First-principles data

DFT-r2SCAN run on Ge3MoO9 (space group P1, no. 1) finished: shear modulus = 49 GPa, E-modulus = 121 GPa
DFT-r2SCAN run on Zr2CrB2 (space group P4/mbm, no. 127) finished: shear modulus = 126 GPa, E-modulus = 303 GPa
r2SCAN+rVV10 run on Cu2MgMn3O8 (space group P4_332, no. 212) finished: shear modulus = 70 GPa, E-modulus = 187 GPa
DFT-r2SCAN run on beryllia (space group Pnma, no. 62) finished: shear modulus = 99 GPa, E-modulus = 248 GPa [expt.: BeO (P63mc): Young's modulus 345 GPa (ceramic, 99.5% pure); BeO (wurtzite, P63mc): shear modulus 167 GPa]